{"formula": "ScNiSn2", "sg": "Cmcm", "xc": "DFT-r2SCAN", "absorption of a small sphere in water (400 to 700 nm) [μm²/μm³]": 12, "absorption of a small sphere in water (700 to 1350 nm) [μm²/μm³]": 4.7}
{"formula": "MgPd2Ga4", "sg": "P42/mnm", "xc": "DFT-r2SCAN", "absorption of a small sphere in water (400 to 700 nm) [μm²/μm³]": 12, "absorption of a small sphere in water (700 to 1350 nm) [μm²/μm³]": 3.7}
{"formula": "SrIr", "sg": "P63/mmc", "xc": "DFT-r2SCAN", "absorption of a small sphere in water (400 to 700 nm) [μm²/μm³]": 8.8, "absorption of a small sphere in water (700 to 1350 nm) [μm²/μm³]": 6.4}
{"formula": "ScMgPtCu", "sg": "F-43m", "xc": "DFT-r2SCAN", "absorption of a small sphere in water (400 to 700 nm) [μm²/μm³]": 29, "absorption of a small sphere in water (700 to 1350 nm) [μm²/μm³]": 3.8}
{"formula": "Y4AsTeSe2", "sg": "P2/m", "xc": "r2SCAN+rVV10", "absorption of a small sphere in water (400 to 700 nm) [μm²/μm³]": 23, "absorption of a small sphere in water (700 to 1350 nm) [μm²/μm³]": 16}
{"formula": "Rh4IrZn5", "sg": "P4/mmm", "xc": "DFT-r2SCAN", "absorption of a small sphere in water (400 to 700 nm) [μm²/μm³]": 21, "absorption of a small sphere in water (700 to 1350 nm) [μm²/μm³]": 6.4}
{"formula": "In8SnBi2", "sg": "Immm", "xc": "DFT-r2SCAN", "absorption of a small sphere in water (400 to 700 nm) [μm²/μm³]": 6.7, "absorption of a small sphere in water (700 to 1350 nm) [μm²/μm³]": 1.7}
{"formula": "Y3Mg3PdAu2", "sg": "P-62m", "xc": "DFT-r2SCAN", "absorption of a small sphere in water (400 to 700 nm) [μm²/μm³]": 27, "absorption of a small sphere in water (700 to 1350 nm) [μm²/μm³]": 6.3}
{"formula": "La3YS4", "sg": "C2/m", "xc": "DFT-r2SCAN", "absorption of a small sphere in water (400 to 700 nm) [μm²/μm³]": 52, "absorption of a small sphere in water (700 to 1350 nm) [μm²/μm³]": 7.9}
{"formula": "NiAgAu", "sg": "P4/nmm", "xc": "DFT-r2SCAN", "absorption of a small sphere in water (400 to 700 nm) [μm²/μm³]": 22, "absorption of a small sphere in water (700 to 1350 nm) [μm²/μm³]": 3.6}
{"formula": "SrPd2Zn2", "sg": "I4/mmm", "xc": "DFT-r2SCAN", "absorption of a small sphere in water (400 to 700 nm) [μm²/μm³]": 30, "absorption of a small sphere in water (700 to 1350 nm) [μm²/μm³]": 4.0}
{"formula": "Zr6WRh5", "sg": "Immm", "xc": "DFT-r2SCAN", "absorption of a small sphere in water (400 to 700 nm) [μm²/μm³]": 14, "absorption of a small sphere in water (700 to 1350 nm) [μm²/μm³]": 5.1}
{"formula": "Y2SnP", "sg": "R-3m", "xc": "r2SCAN+rVV10", "absorption of a small sphere in water (400 to 700 nm) [μm²/μm³]": 21, "absorption of a small sphere in water (700 to 1350 nm) [μm²/μm³]": 6.1}
{"formula": "SrAuZn2Al", "sg": "I4mm", "xc": "DFT-r2SCAN", "absorption of a small sphere in water (400 to 700 nm) [μm²/μm³]": 21, "absorption of a small sphere in water (700 to 1350 nm) [μm²/μm³]": 3.6}
{"formula": "HfPtCu", "sg": "Cmcm", "xc": "DFT-r2SCAN", "absorption of a small sphere in water (400 to 700 nm) [μm²/μm³]": 19, "absorption of a small sphere in water (700 to 1350 nm) [μm²/μm³]": 5.6}
{"formula": "SrAg2AuIn", "sg": "Imm2", "xc": "DFT-r2SCAN", "absorption of a small sphere in water (400 to 700 nm) [μm²/μm³]": 33, "absorption of a small sphere in water (700 to 1350 nm) [μm²/μm³]": 3.9}